Compound	Space group	Case	Functional	Remark	Calculated band-gap energy [eV]
ZrSn3S7Se	P3m1, #156	-	HSE06 hybrid DFT	-	1.44
SrMgAuGe2	I-4m2, #119	-	HSE12+SOC	-	0.00
BaZnMgTe3	Cmcm, #63	-	optB88-vdW	-	0.34
SrRuO4F	C2/m, #12	constrained to the CaRuO4F lattice	HSE06 hybrid DFT	doubtful	1.43